First-principles data

- pyrite-type zinc dioxide, Nb_Zn defect, substituted fraction x = 1/8: PBEsol (remark: doubtful) net magnetic moment of the simulation cell (spin only) 0.111 μ_B, highest spin magnetic moment among all atomic sites 0.416 μ_B